[r2SCAN+rVV10//rev-vdW-DF2] CH2NC(CH3)NCH adsorbate on the Al/Co-terminated CoAl(110) facet (remark: the same calculation in rev-vdW-DF2 missed its lab check; the slab's lower magnetic state isn't used): reaction energy to form it from the gases CH4, NH3 and H2 = 4.46 eV
[DFT-r2SCAN] In2O3 (Ia-3) with Ta on 6.25% of the In sites (1.9×10²¹ cm⁻³), periodic array of neutral dopants, site beside 6 O, at the undoped r2SCAN lattice, site symmetry 2, no spin-orbit coupling (remark: not checked against measurements; another form is close in energy, and other methods may prefer it; its carriers just fill a band of the ordered array, and might be free in a random alloy): doping-induced valence band edge shift (aligned at the host cores) = -0.184 eV, Bloch character retained by the valence band edge = 84 %, projection of the VBM state onto Ta = 0.2 %, shift of the conduction band minimum on doping, referenced to the host atomic cores = -0.014 eV, band-unfolding weight of the CBM state = 98 %, Ta character of the CBM = 1.4 %
[DFT-r2SCAN] amorphous In-Ga-Zn oxide (In:Ga:Zn = 2:1:1), In atom (bonded to 6 O; to 7 O without the defect; 3.62 Å from the defect) at an O vacancy (charge +2; the missing O was bonded to 3 In and 1 Zn; nearest metals In at 2.2 Å, In at 2.2 Å, In at 2.4 Å, Zn at 2.9 Å and In at 3.6 Å) (remark: not checked against measurements; a learned potential made the glass; includes a lasting rearrangement of the glass; without the cell's charged background, about 0.2 eV higher per unit of positive charge; with the core hole its sign may differ): initial-state contribution to the In 1s binding energy shift from the average over In atoms in the defect-free film = -0.47 eV, initial-state indium 1s core-electron binding energy minus that of the same atom without the defect = -0.24 eV
[optB88-vdW//rev-vdW-DF2] H2O* decomposition to OH* + H* on the Si termination of C49-TiSi2(021) in the a < c < b cell setting (remark: not checked against measurements): reaction energy at infinite separation of the adsorbed species = -1.37 eV
[DD-r2SCAN] zinc-blende SiGe, Pt_{Si}, ordered alloy, lowest-energy configuration for each charge state (remark: the spin is unsure; not checked against measurements): relaxation volume ΔV_rel of the -1 charge state, Fermi energy at the valence band edge = 1.4 Å^3, relaxation volume at charge -1, Fermi level at the bottom of the conduction band = 4.1 Å^3, minimum dE_f/dε over defect orientations for biaxial tensile strain in the (001) plane, q = -1, EF at the VBM = -129 meV/%, upper bound over defect orientations of the formation energy change per unit tensile biaxial strain in the (001) plane, charge -1, Fermi level at VBM = 49 meV/%, strain sensitivity of the defect formation energy under [110] uniaxial tensile stress, signed minimum over orientations (q = -1, Fermi level at VBM) = -109 meV/%, formation energy change per unit tensile strain under [110] uniaxial stress, highest value over orientations, q = -1, EF at the valence band maximum = 24 meV/%
[RPBE] fluorite-type NiSi2, Ga_{Ni} (remark: not checked against measurements): elastic dipole P, with Pij = P δij (positive for expansion of the host) = 13.1 eV
[DFT-r2SCAN] amorphous InGaZnO4 (cooled at 270 K/ps), Ga atom (bonded to 4 O; 2.72 Å from the defect) at interstitial H (charge -1; as H on metal; nearest metals Ga at 1.8 Å, Zn at 1.8 Å, Zn at 2.0 Å, Ga at 2.7 Å and In at 3.5 Å) (remark: not checked against measurements; a learned potential made the glass; usually not the lowest form at this charge; without the cell's charged background, about 0.2 eV higher per unit of positive charge; with the core hole its sign may differ): initial-state contribution to the Ga 1s binding energy shift from the average over Ga atoms in the defect-free film = 0.03 eV, initial-state gallium 1s core-electron binding energy minus that of the same atom without the defect = 0.01 eV
[PBE0-D3(BJ)] the gas-phase reaction BHCl2 → BHCl + Cl (remark: not checked against measurements): heat of reaction, ΔH, at 298 K = 504.6 kJ mol⁻¹, molar reaction entropy at 298 K, 1 bar = 137 J/(mol K)
[a collision-limit estimate on r2SCAN-D4//PBE0-D3(BJ)] gas-phase reaction WO2(OtBu)2 → WO2(OtBu) + OtBu (remark: not checked against measurements): log10 of the upper limit to the high-pressure-limit rate constant (s⁻¹) at 200 °C = -28.9, log10 of the upper limit to the high-pressure-limit rate constant (s⁻¹) at 300 °C = -20.2, log10 of the upper limit to the high-pressure-limit rate constant (s⁻¹) at 400 °C = -14.1
[RPBE] interstitial O at the coincidence interface of B20 CoSi(001) with Ti(0001), Γ = 1/1.15 atoms/nm², 6:15 interface supercell, twisted by 0°, Ti lattice strained 3.4% and -0.5% (remark: the same calculation in r2SCAN missed its lab check; an idealized interface, with no sites tried inside the Ti; the partner has distorted; the interface was relaxed in a higher electronic state; the conductor would break within itself first): Δ(2γ_int) per solute atom in the Rice-Wang model, solute on the Ti fracture surface (negative = embrittling) = -1.30 eV
[DFT-PBEsol] Si_Mo at the (103)[010] symmetric tilt grain boundary in C11b MoSi2, interface area per antisite atom A = 0.99 nm² (remark: not checked against measurements): embrittling potency per antisite atom in the Rice-Wang model, in the sign convention negative = embrittler and positive = cohesion enhancer, for the most stable site on either fracture surface = -3.01 eV
[PBEsol on r2SCAN geometries] Ag atom occupying an Ta site in amorphous Cu50Ta50, avg. over sites (remark: not checked against measurements; a learned potential made the glass; only 2 sites gave a value): site-substitution energy against elemental bulk Ag and Ta = 0.83 eV
[RPBE-D3//r2SCAN+rVV10] RuO4 on the unpassivated (111) face of bixbyite-phase Y2O3, associative (non-dissociative) adsorption at 0.52 nm⁻² (remark: not checked against measurements; its spin isn't that in which it was relaxed; the gap nearly closes, so it's sensitive to the cell and method): adsorption energy, negative when adsorption is favourable = -1.41 eV
[r2SCAN+rVV10] C2H2/hydroxylated m-ZrO2(-111), bridging OH density 4.5 nm⁻², associative (non-dissociative) adsorption at 0.75 nm⁻² (remark: a bond of the surface opens): d_min(C_ads-Zr_surf) = 2.33 Å, d_min(C_ads-O_surf) = 1.42 Å, largest C-C bond length change, adsorbed minus free molecule = 0.131 Å, largest adsorption-induced change in C-H bond length = 0.031 Å
[LAK with a full core hole on r2SCAN geometries] amorphous indium gallium zinc oxide with an atomic ratio of In:Ga:Zn = 1:1:2, O atom (neighbours Zn at 1.93 Å (which has 4 O), Zn at 2.01 Å (4 O), Zn at 2.03 Å (4 O), In at 2.11 Å (5 O)), quenched, defect-free, sample ID 2, 1 eV broadening applied, energy calibrant: measured ZnO peak (remark: not checked against measurements; a learned potential made the glass): absolute height of the 1st of 3 peaks in the oxygen K-edge absorption spectrum = 1.15 Mb, X-ray absorption cross-section σ at the 2nd of 3 O K-edge peaks = 0.82 Mb, O K-edge absorption cross section at the 3rd of 3 peaks = 0.43 Mb
[ωB97X-D3(BJ)] gaseous AlHMeCl, name: chlorohydrido(methyl)aluminium: Al partial atomic charge (Hirshfeld) = 0.55 e, Hirshfeld atomic charge of the terminal H on the Al centre = -0.15 e, charge on the methyl ligand from Hirshfeld population analysis = -0.16 e, Cl partial atomic charge (Hirshfeld) = -0.23 e
[r2SCAN+rVV10 on rescaled r2SCAN geometries] Al3Sc in Pm-3m, Ar bound to the Sc vacancy, Ar with 12 Al in its coordination shell, energy to create the vacancy included, uptake from Ar gas, Sc removed to a pure Sc reservoir (remark: not checked against measurements): solution energy E_sol excluding zero-point energy = 6.41 eV, ZPE-corrected solution energy (ZPE from r2SCAN) = 6.45 eV
[DD-PBE0] hydrogen interstitial defect in a-In-Zn-O, In/Zn = 5/1, EF at the CBM, referenced to ½H2 (remark: a learned potential made the glass; the activation energy is too high, to judge by measurements): sample-to-sample σ of the lowest-site formation energy plus long-range migration barrier, q = +1 = 0.11 eV
[RPBE] O_i at an asymmetric Σ27 GB in bcc Mo ((1 -4 1)/(-11 -4 5), 35.4°), site no. 55 of 87 in order of increasing energy from a machine-learning potential, 0.79 solutes per nm² (remark: not checked against measurements; the solute changed the boundary's structure): impurity segregation energy from the most stable site in the molybdenum bulk (negative if the impurity is bound) = -1.85 eV
[scalar-relativistic MP2] an isolated pair of neutral Se and Bi atoms, lowest electronic state found, head-on collision, by centre-of-mass energy (remark: not checked against measurements): r_min at 300 eV = 0.960 Å
[HSE06 on r2SCAN geometries] In-Ga-O in the amorphous phase (In:Ga at. ratio 1:5), O atom (bonded to 3 Ga at 1.83 to 1.90 Å), no defects, quench #2 (remark: such values missed their lab check; a learned potential made the glass): oxygen-17 quadrupolar coupling C_Q = 5.83 MHz
[harmonic transition-state theory on rev-vdW-DF2] elementary step *C2H2 → 2 *CH on Rh(111) in the presence of 6.0 preadsorbed CO species per nm², cell cross-section 1.01 nm^2 (remark: this method missed its lab check on clean surfaces' barriers; any barrier to entering the layer is left out): log10(reaction probability per collision from the gas) at 300 °C, site blocking by the layer ignored = 0.0
[binary-encounter-Bethe (BEB) theory on Hartree-Fock orbitals with an ωB97M-V threshold] gaseous VCl3(SMe), name: trichloro(methanethiolato)vanadium (remark: not checked against measurements; Hartree-Fock's electronic state may differ from DFT's): total EI cross section (70 eV) = 17.9 Å², total EI cross section (100 eV) = 17.4 Å², total EI cross section (200 eV) = 13.7 Å², total EI cross section (500 eV) = 8.04 Å², total EI cross section (1000 eV) = 4.87 Å²
[r2SCAN on r2SCAN+rVV10 geometries] bare W(110), surface W atom (bonded to 10 W, and to Si of the adsorbate; 0.1 Å above the adsorbate-free surface's top heavy atom) beside the adsorbed product of the step SiH2Cl2 → SiH2Cl* + Cl*, coverage 0.88 per nm² (remark: the product may have lower forms): Bader effective charge of tungsten in the ground state = 0.08 e, Bader charge on core-ionised W, counting the hole's positive charge = -0.53 e
[B2GP-PLYP-D3(BJ)//ωB97X-D3(BJ)] gaseous Cp, name: cyclopentadienyl radical (remark: not checked against measurements): vertical ionization potential = 8.31 eV, vertical electron affinity = 1.66 eV, negative-ion vertical detachment energy = 2.02 eV
[ωB97M-V/SMD//B3LYP-D4] the first intermediate in the aqueous cleavage of the Ge-O bond of Ge(OH)2F-OGe(OH)3 (a cluster model of GeO2) by HF2⁻, 3 further explicit waters, etchant at 1 mol/L, associative path; at this point: adduct: bond order (Wiberg) of the Ge–O linkage to the departing fragment = 0.67, IAO charge on the central Ge atom = 1.80 e, leaving O atom charge (IAO) = -0.92 e
[DFT-r2SCAN] Σ51 (551)[1-10] symmetric tilt grain boundary in rock-salt MgO (remark: not checked against measurements): W_sep (perfect crystal, cleaved on the boundary planes) = 6.08 J m-2
[DFT-PBEsol] a single Ru adatom on Ta(110) with Cu in a quarter of its top layer (remark: not checked against measurements; the added element's arrangement is assumed): activation energy for adatom hopping along the easiest direction = 1.078 eV, energy barrier for the exchange mechanism with a surface atom = 0.596 eV
[transition-state theory on optB88-vdW//r2SCAN+rVV10] bare TiN(100) slab, reaction [C2H5O]* + Ru(dmbd)(CO)3 → [C2H5O]Ru(dmbd)(CO)2* + CO (Ru(dmbd)(CO)3 = tricarbonyl(2,3-dimethylbutadiene)ruthenium) at a full inhibitor layer of ethanol (bound by EtOH → C2H5O* + ½ H2; 6.7 per nm²), 1.78 nm² surface unit cell, gas-phase pressure of 10 Pa (remark: not checked against measurements; from a constrained structure, not a true saddle; the final products' energy is unknown; with estimated vibrations): log10 of the site-normalised net rate (s⁻¹) at 150 °C, parallel reactions not considered = -63.6, log10 of the site-normalised net rate (s⁻¹) at 250 °C, parallel reactions not considered = -52.1, log10 of the site-normalised net rate (s⁻¹) at 350 °C, parallel reactions not considered = -44.3
[transition-state theory on rev-vdW-DF2//r2SCAN+rVV10] amorphous Al2O3 with 7.2 OH per nm², reaction [C8H17S]* + MoCl5 → Cl* + [C8H17S]MoCl4 at a full inhibitor layer of 1-octanethiol (bound by OctSH + OH* → C8H17S* + H2O; 4.5 per nm²), less one molecule per cell,, 1.11 nm² cell, gas at 10 Pa (remark: not checked against measurements; from a constrained structure, not a true saddle; one patch of a glass that a learned potential made; the slab has a lower form; the true top may be higher; with estimated vibrations): Arrhenius activation energy of the surface reaction starting from the adsorbed state at 400 °C = 0.63 eV, log10[k(400 °C)/s⁻¹] for the adsorbed precursor state reacting = 8.5, log10 of the reaction probability at 400 °C = -3.3
[r2SCAN+rVV10] one Al atom on suspended single-layer 1T-TiS2 with a closest-spaced pair of V_S, one per face, adatom at its binding site (remark: the spin state depends on the k-mesh): Hirshfeld spin moment of Al = 0.05 μ_B, total spin magnetic moment = 5 μ_B
[r2SCAN ΔSCF on r2SCAN+rVV10 geometries] clean (110) surface of RuAl, surface Ru atom (bonded to 6 Al and 4 Ru, and to I of the adsorbate; 0.1 Å above the adsorbate-free surface's top heavy atom; one of 2 alike) beside intact adsorbed SiH2I2, areal coverage of 1.00 per square nanometer (remark: its lab check passed, but had no case like this; at best metastable, as a reacted form is lower): EB(Ru 3d5/2) − EB(substrate Ru 3d5/2) = 0.11 eV, initial-state Ru 3d5/2 chemical shift referenced to the substrate signal = 0.18 eV, final-state contribution to the Ru 3d5/2 core-level shift relative to the substrate peak = -0.07 eV